Calculated properties

formula & symmetry & system & theory & near-Fermi-level density of states (DOS, window half-width ≈ 0.4 eV) [states/eV per atom] \\
\hline
MgCo6P4 & P-6m2 & C substituting for P (9-fold site), 1 in 12 & DFT-PBEsol & 0.562 \\